DFT results

Within r2SCAN, Mg₃PtBi (space group P2₁/m) is found to have an absorption cross section per unit volume of a small sphere in water from 400 to 700 nm of 12 μm²/μm³ and an absorption cross section per unit volume of a small sphere in water from 700 to 1350 nm of 5.0 μm²/μm³.

Within r2SCAN, Ca₂ZnGe₃ (space group Pmm2) is found to have an absorption cross section per unit volume of a small sphere in water from 400 to 700 nm of 11 μm²/μm³ and an absorption cross section per unit volume of a small sphere in water from 700 to 1350 nm of 11 μm²/μm³.

Within r2SCAN, Ti₂Ni₄GaAl (space group P4/mmm) is found to have an absorption cross section per unit volume of a small sphere in water from 400 to 700 nm of 10 μm²/μm³ and an absorption cross section per unit volume of a small sphere in water from 700 to 1350 nm of 7.5 μm²/μm³.

Within r2SCAN, BaPd (space group P6₃/mmc) is found to have an absorption cross section per unit volume of a small sphere in water from 400 to 700 nm of 20 μm²/μm³ and an absorption cross section per unit volume of a small sphere in water from 700 to 1350 nm of 7.9 μm²/μm³.

Within r2SCAN, La₂Rh₃IrSi₄ (space group P4̄m2) is found to have an absorption cross section per unit volume of a small sphere in water from 400 to 700 nm of 19 μm²/μm³ and an absorption cross section per unit volume of a small sphere in water from 700 to 1350 nm of 6.6 μm²/μm³.

NbFe₂B₄ (space group Immm) was studied in r2SCAN, where its absorption cross section per unit volume of a small sphere in water from 400 to 700 nm equals 13 μm²/μm³ and its absorption cross section per unit volume of a small sphere in water from 700 to 1350 nm equals 4.9 μm²/μm³.